Computed values

r2SCAN+U run on NiRuO4H2 in Fdd2, orthorhombic finished: heat of formation = -1.2 eV atom⁻¹
r2SCAN run on aluminum orthotantalate (AlTaO4) in I41/a, tetragonal finished: heat of formation = -3.2 eV atom⁻¹
r2SCAN+rVV10 run on InSeCl in R3m finished: heat of formation = -1.0 eV atom⁻¹
r2SCAN+rVV10 run on HgBaTe2 in C2/m, monoclinic finished: heat of formation = -1.0 eV atom⁻¹
r2SCAN run on Ir2NpGe2 in P4/nmm, tetragonal finished: heat of formation = -0.7 eV atom⁻¹
r2SCAN run on rhombohedral gadolinium chromium borate finished: heat of formation = -2.7 eV atom⁻¹
r2SCAN run on Na3Cu2(PO4)3 in C2/c finished: heat of formation = -1.9 eV atom⁻¹
r2SCAN+U+rVV10 run on iron titanium trioxide (FeTiO3) in Cc, monoclinic finished: heat of formation = -2.6 eV atom⁻¹; vs experimental value: FeTiO3 (ilmenite, R-3): formation enthalpy = -1231.2 kJ/mol (298.15 K)
r2SCAN+rVV10 run on La2K3Sb3 in Cmcm, orthorhombic finished: heat of formation = -0.8 eV atom⁻¹
PBE run on Co2Si in Fm-3m finished: heat of formation = -0.2 eV atom⁻¹; vs experimental value: Co2Si (Pnma): formation enthalpy = -27.6 kcal/mol (298 K, listed as formation energy)
HSEsol run on SnZnNa2S4 in I-4, tetragonal finished: heat of formation = -0.9 eV atom⁻¹
r2SCAN run on CsAgCdH4 in F-43m finished: heat of formation = 0.0 eV atom⁻¹